{"formula": "RbLiSnBr5Cl", "sg": "P1", "xc": "r2SCAN meta-GGA", "conduction-band effective mass [m_0]": 0.88}
{"formula": "Al", "sg": "No. 157", "case": "In_Al (site 1 of 4), 1 in 54", "xc": "DFT (PBEsol)", "lattice parameter along the a axis [Å]": 7.806, "lattice constant c [Å]": 2.855, "average distance from the impurity site to the 11 nearest atoms [Å]": 2.889, "volumetric strain based on volume per atom [%]": 1.096}
{"formula": "(11-20)-oriented CsYbS2 surface", "sg": "No. 166", "case": "7.9 Å film", "xc": "r2SCAN meta-GGA", "specific surface energy [J m-2]": 0.54}
{"formula": "(101)-oriented PdAg4Zn5 surface", "sg": "No. 123", "case": "6.0 Å film", "xc": "DFT (PBEsol)", "electron work function [eV]": 4.20}
{"formula": "WCu4Al3", "sg": "No. 123", "xc": "DFT (PBEsol)", "lowest q = 0 optical phonon frequency ν_opt (minus sign if imaginary) [cm-1]": 79.73}
{"formula": "In6AlAs2Sb5", "sg": "No. 8", "xc": "r2SCAN+D4", "calculated E_LUMO − E_HOMO [eV]": 0.000}
{"formula": "Co3Ni", "sg": "No. 194", "case": "neutral H_i, 24-atom cell", "xc": "r2SCAN meta-GGA", "DOS near EF (about ±0.4 eV) [states/eV per atom]": 0.613, "spin polarization P close to the Fermi level [%]": -59.60, "total magnetic moment per cell [μ_B]": 35.93, "highest spin moment of any atom [μ_B]": 1.929}
{"formula": "PtNiSi", "sg": "No. 129", "xc": "HSE06 hybrid DFT", "remark": "doubtful: it includes the strain energy of another functional's geometry", "ΔEf [eV per atom]": -0.77}
{"formula": "Rh7Ga", "sg": "Fm-3m", "case": "In substituting for Ga, 1 in 4", "xc": "SOGGA11", "DOS near EF (about ±0.4 eV) [states/eV per atom]": 1.109}
{"formula": "Re2SSeTe2", "case": "As_S in a sheet, 1 in 6", "xc": "r2SCAN meta-GGA", "electron work function [eV]": 5.12}
{"formula": "Nb5B2As", "sg": "Fmmm", "case": "neutral B vacancy, 32-atom cell, from the pure elements", "xc": "DFT (PBEsol)", "E_f [eV]": 3.44}
{"formula": "(100)-oriented HfRuPdGa surface", "sg": "No. 119", "case": "4.2 Å film", "xc": "r2SCAN meta-GGA", "electron work function [eV]": 4.05}
{"formula": "(11-20)-oriented ScSH surface", "sg": "No. 187", "case": "3.5 Å film", "xc": "r2SCAN+D3(BJ)-ATM", "specific surface energy [J m-2]": 0.99}
{"formula": "MoO3-II", "case": "Se_Mo, 12.5% Se", "xc": "DD-r2SCANH", "calculated largest Eg near the Fermi energy [eV]": 3.660, "calculated E_LUMO − E_HOMO [eV]": 3.660, "experiment": "MoO3 (Pnma): band gap = 3.1 eV (n-type)"}
{"formula": "Ba2AgGa4Ge3", "sg": "P-4m2", "case": "neutral Ba vacancy, 30-atom cell, from the pure elements", "xc": "MACE-MPA-0 (machine-learned potential)", "E_f [eV]": 2.50}
{"formula": "U2SbN2", "sg": "No. 139", "xc": "r2SCAN meta-GGA", "total magnetic moment per atom [μB/atom]": 0.60}